First-principles data

Crystal & Space group & System & Functional & Remark & Result \\
\hline
hexagonal TaN & P-6m2 & (10-10) cleavage with Cl replacing N atoms at the fracture plane, WC-type structure, 2.95 Cl per nm² or 1 per 4 primitive cells of the plane, neutral cell, cut between atomic planes 1.70 Å apart, with N outermost on one side and Ta on the other, with Cl on the relaxed surface after cleaving, on the side cut with N outermost & r²SCAN & r2SCAN probably overstates the clean faces' magnetism & Bader charge of Cl -0.67 e; shortest Cl-Ta distance 2.608 Å; height of Cl above the outermost host atom 0.83 Å \\
clean In$_{2}$O$_{3}$(111) (bixbyite, space group Ia-3) & - & Cl atom (in Cl2HSi; bonded to Si; Cl-Si 2.02 Å) of reacted SiHCl3 (split into Cl2HSi (on O) and Cl (on In)), surface coverage 0.56 nm⁻² & r2SCAN on r2SCAN+rVV10 geometries & other products may be lower & Bader charge of Cl (ground state) -0.74 e; Bader charge of Cl (with the core hole, counting its charge) 0.04 e; adsorbate's gain of Bader electrons with the core hole (which overstates the charge transfer) 0.14 \\
W(110), with half a layer of O in threefold hollows (2×1) & - & Cl atom (in ClMoO2; bonded to Mo) of the adsorbed product of the step MoO2Cl2 → MoO2Cl* + Cl*, coverage 0.88 per nm² & r2SCAN on r2SCAN+rVV10 geometries & the product may have lower forms & Bader charge of Cl (ground state) -0.50 e; Bader charge of Cl (with the core hole, counting its charge) 0.04 e; adsorbate's gain of Bader electrons with the core hole (which overstates the charge transfer) 0.78 \\
bare Si(100), with buckled dimers (p(2×2)) & - & Cl atom (in Cl3W; bonded to W, and to Si of the surface; one of 2 alike) of reacted WCl5 (split into Cl3W (on Si) and 2 × Cl (on Si)), coverage 0.85 per nm² & r2SCAN on r2SCAN+rVV10 geometries & other products may be lower & Bader charge of Cl (ground state) -0.67 e; Bader charge of Cl (with the core hole, counting its charge) -0.05 e; adsorbate's gain of Bader electrons with the core hole (which overstates the charge transfer) 0.32 \\
clean Pt(111) & - & Cl atom (bonded to 3 Pt of the surface) of the adsorbed product of the step TaCl5 → TaCl4* + Cl*, surface coverage 0.94 nm⁻² & r2SCAN on r2SCAN+rVV10 geometries & the program warned about the relaxation's electronic state; the product may have lower forms & Bader charge of Cl (ground state) -0.30 e; Bader charge of Cl (with the core hole, counting its charge) 0.04 e; adsorbate's gain of Bader electrons with the core hole (which overstates the charge transfer) 0.71 \\
NH$_{2}$/NH-terminated β-Si$_{3}$N$_{4}$(0001) with 6.0 NH$_{2}$ nm⁻² and 6.0 NH nm⁻² & - & Cl atom (in Cl2Sb; bonded to Sb; one of 2 alike) of the adsorbed product of the step N-H* + SbCl3 → N-SbCl2* + HCl, surface coverage 0.67 nm⁻² & r2SCAN on r2SCAN+rVV10 geometries & the product may have lower forms; less sure, as electrons probably drifted into a level that the hole pulls down & Bader charge of Cl (with the core hole, counting its charge) 0.07 e; adsorbate's gain of Bader electrons with the core hole (which overstates the charge transfer) 0.23 \\
bare C54-TiSi2(001) & - & Cl atom (in Cl3Mo; bonded to Mo) of reacted MoCl5 (split into Cl3Mo (on Si and Ti) and 2 × Cl (on Ti)), coverage 0.64 per nm² & r2SCAN on r2SCAN+rVV10 geometries & the thin slab distorts; the surface is metastable, as it has a lower form; may be in another magnetic state; other products may be lower & Bader charge of Cl (ground state) -0.58 e; Bader charge of Cl (with the core hole, counting its charge) 0.01 e; adsorbate's gain of Bader electrons with the core hole (which overstates the charge transfer) 0.76 \\
AlN(0001), with OH on three in four of the top Al atoms and H2O on the rest & - & Cl atom (bonded to B; accepting 2 H bonds from O; one of 3 alike) of intact adsorbed BCl3, coverage 1.00 per nm² & r2SCAN on r2SCAN+rVV10 geometries & the slab has an unscreened polarization field; the surface is metastable, as it has a lower form; a bond of the surface opens & Bader charge of Cl (ground state) -0.70 e; Bader charge of Cl (with the core hole, counting its charge) 0.03 e; adsorbate's gain of Bader electrons with the core hole (which overstates the charge transfer) 0.17; range of the initial-state Cl 2p3/2 shifts over the like atoms (highest less lowest) 0.16 eV \\
an extra Cl atom in amorphous Ta4N5 & - & in one cell, at the most stable site, with nearby atoms Ta 2.41, Ta 2.74, Ta 2.81, Ta 2.99 Å away & r²SCAN & a most stable site has a host atom moved to another place, and a lower one may have been missed; a learned potential made the glass & Bader charge of Cl -0.71 e; rough partial volume of Cl 10.5 Å³; largest displacement of a host atom (one of Ta) 4.52 Å \\
clean anatase TiO$_{2}$(101) surface & - & Cl atom (bonded to Si) of intact adsorbed SiHCl3, surface coverage 0.86 nm⁻² & r2SCAN on r2SCAN+rVV10 geometries & at best metastable, as a reacted form is lower & Bader charge of Cl (ground state) -0.73 e; Bader charge of Cl (with the core hole, counting its charge) 0.05 e; adsorbate's gain of Bader electrons with the core hole (which overstates the charge transfer) 0.08 \\
(-111)-oriented monoclinic ZrO$_{2}$ after surface hydroxylation (4.5 × 10¹⁴ OH/cm² in bridging sites) & - & Cl atom (bonded to 2 F, and to O of the surface) of intact adsorbed ClF3, surface coverage 0.75 nm⁻² & r2SCAN on r2SCAN+rVV10 geometries & at best metastable, as a reacted form is lower; less sure, as electrons probably drifted into a level that the hole pulls down & Bader charge of Cl (with the core hole, counting its charge) 1.04 e; adsorbate's gain of Bader electrons with the core hole (which overstates the charge transfer) 0.65 \\
cubic ZrN & Fm-3m & Cl substituting for N at the cation-centred (111) coherent twin boundary & r²SCAN & - & Bader charge of Cl (on the site nearest the fault plane) -1.04 e; distance from Cl to its nearest atom (on the site nearest the fault plane) 2.504 Å; Bader charge of Cl (far from the fault) -0.99 e; distance from Cl to its nearest atom (far from the fault) 2.546 Å; relaxation volume (far from the fault) 11.9 Å³ \\
pristine (0001) facet of hexagonal-phase La$_{2}$O$_{3}$ & - & Cl atom (in Cl4Si2; bonded to Si, and to La of the surface; one of 2 alike) of reacted Si2Cl6 (split into Cl4Si2 (on La and O) and 2 × Cl (on La)), surface coverage 0.83 nm⁻² & r2SCAN on r2SCAN+rVV10 geometries & other products may be lower & Bader charge of Cl (ground state) -0.75 e; range of the initial-state Cl 2p3/2 shifts over the like atoms (highest less lowest) 0.09 eV \\
fluorinated wurtzite ZnO(10-10), with 11.9 F per nm² & - & Cl atom (bonded to Mo) of intact adsorbed MoO2Cl2, coverage 0.75 per nm² & r2SCAN on r2SCAN+rVV10 geometries & the surface is metastable, as it has a lower form; partly dissociated, with a bond stretched by over 18%; at best metastable, as a reacted form is lower; a bond of the surface opens & Bader charge of Cl (ground state) -0.43 e; Bader charge of Cl (with the core hole, counting its charge) 0.14 e; adsorbate's gain of Bader electrons with the core hole (which overstates the charge transfer) 0.35 \\
clean Ru(0001) & - & Cl atom (bonded to Si, and to Ru of the surface; one of 2 alike) of intact adsorbed SiMe2Cl2, surface coverage 0.99 nm⁻² & r2SCAN on r2SCAN+rVV10 geometries & at best metastable, as a reacted form is lower & Bader charge of Cl (ground state) -0.74 e; Bader charge of Cl (with the core hole, counting its charge) -0.14 e; adsorbate's gain of Bader electrons with the core hole (which overstates the charge transfer) 0.43 \\
hydroxyl-covered m-HfO$_{2}$(-111) with terminal OH at 2.3/nm², bridging OH at 2.3/nm² and H$_{2}$O at 2.3/nm² & - & Cl atom (bonded to Hf; accepting 2 H bonds from O) of intact adsorbed HfCl4, surface coverage 0.76 nm⁻² & r2SCAN on r2SCAN+rVV10 geometries & a bond of the surface opens & Bader charge of Cl (ground state) -0.67 e; Bader charge of Cl (with the core hole, counting its charge) 0.04 e; adsorbate's gain of Bader electrons with the core hole (which overstates the charge transfer) 0.17 \\
clean CoSi$_{2}$(111) with the surface stacking sequence Si/Co/Si & - & Cl atom (in Cl5W; bonded to W; Cl-W 2.37 Å) of reacted WCl6 (split into Cl5W (on Co and Si) and Cl (on Si)), surface coverage 0.91 nm⁻² & r2SCAN on r2SCAN+rVV10 geometries & other products may be lower & Bader charge of Cl (ground state) -0.51 e \\
bare Mo(110) & - & Cl atom (bonded to 3 Mo of the surface; one of 4 alike) of reacted GeCl4 (split into Ge (on Mo) and 4 × Cl (on Mo)), coverage 0.89 per nm² & r2SCAN on r2SCAN+rVV10 geometries & other products may be lower & Bader charge of Cl (ground state) -0.64 e; Bader charge of Cl (with the core hole, counting its charge) -0.11 e; adsorbate's gain of Bader electrons with the core hole (which overstates the charge transfer) 0.53; range of the initial-state Cl 2p3/2 shifts over the like atoms (highest less lowest) 0.16 eV \\
clean Ir(111) & - & Cl atom (bonded to In) of intact adsorbed InCl3, surface coverage 0.98 nm⁻² & r2SCAN on r2SCAN+rVV10 geometries & at best metastable, as a reacted form is lower & Bader charge of Cl (ground state) -0.55 e \\
zincblende CdTe & F-43m & vacancy–Cl complex ($\mathrm{V_{Cd}}$–$\mathrm{Cl_{Te}}$), charge -1, atom: Cl with 3 Cd at 2.74 Å, part of the defect & r²SCAN & - & Bader charge of Cl (ground state) -0.67 e \\
(101) surface of α-cristobalite SiO$_{2}$ bearing 2.4 trimethylsiloxy and 2.4 OH groups per square nanometer & - & Cl atom (bonded to Al; one of 2 alike) of intact adsorbed AlMeCl2, surface coverage 0.61 nm⁻² & r2SCAN on r2SCAN+rVV10 geometries & one of several forms of this termination & Bader charge of Cl (ground state) -0.81 e; Bader charge of Cl (with the core hole, counting its charge) -0.01 e; adsorbate's gain of Bader electrons with the core hole (which overstates the charge transfer) 0.12; range of the initial-state Cl 2p3/2 shifts over the like atoms (highest less lowest) 0.19 eV \\
pristine (010) facet of Pnma NiSi (smallest lattice constant b) & - & Cl atom (bonded to W, and to Ni of the surface; one of 2 alike) of intact adsorbed WCl5, surface coverage 0.89 nm⁻² & r2SCAN on r2SCAN+rVV10 geometries & the thin slab distorts; the surface is metastable, as it has a lower form; at best metastable, as a reacted form is lower & Bader charge of Cl (ground state) -0.55 e; Bader charge of Cl (with the core hole, counting its charge) -0.03 e; adsorbate's gain of Bader electrons with the core hole (which overstates the charge transfer) 0.60 \\
hydroxylated α-Al2O3(0001), with 15.3 bridging OH per nm² & - & Cl atom (in Cl3W; bonded to W; accepting an H bond from O; one of 3 alike) of the adsorbed product of the step O-H* + O-WCl4* → (O)2WCl3* + HCl (earlier: WCl5 binds at O-H and loses Cl as HCl), coverage 0.73 per nm² & r2SCAN on r2SCAN+rVV10 geometries & the product may have lower forms; less sure, as electrons probably drifted into a level that the hole pulls down & Bader charge of Cl (with the core hole, counting its charge) 0.05 e; adsorbate's gain of Bader electrons with the core hole (which overstates the charge transfer) 0.28 \\
clean Cu(110) & - & Cl atom (in ClMoO2; bonded to Mo, and to Cu of the surface) of the adsorbed product of the step MoO2Cl2 → MoO2Cl* + Cl*, surface coverage 0.93 nm⁻² & r2SCAN on r2SCAN+rVV10 geometries & not fully relaxed in its magnetic state; the product may have lower forms & Bader charge of Cl (ground state) -0.54 e; Bader charge of Cl (with the core hole, counting its charge) -0.02 e; adsorbate's gain of Bader electrons with the core hole (which overstates the charge transfer) 0.69 \\
clean (100) surface of TiN & - & Cl atom (in C2H6ClSi; bonded to Si, and to Ti of the surface) of reacted SiMe2Cl2 (split into C2H6ClSi (on Ti) and Cl (on Ti)), surface coverage 0.86 nm⁻² & r2SCAN on r2SCAN+rVV10 geometries & other products may be lower & Bader charge of Cl (ground state) -0.76 e; Bader charge of Cl (with the core hole, counting its charge) -0.07 e; adsorbate's gain of Bader electrons with the core hole (which overstates the charge transfer) 0.44 \\
hydroxylated MgO(111) surface with 13.1 bridging OH groups per nm² & - & Cl atom (bonded to B; accepting 2 H bonds from O; one of 3 alike) of intact adsorbed BCl3, surface coverage 1.09 nm⁻² & r2SCAN on r2SCAN+rVV10 geometries & a bond of the surface opens & Bader charge of Cl (ground state) -0.72 e; Bader charge of Cl (with the core hole, counting its charge) 0.02 e; adsorbate's gain of Bader electrons with the core hole (which overstates the charge transfer) 0.16; range of the initial-state Cl 2p3/2 shifts over the like atoms (highest less lowest) 0.16 eV \\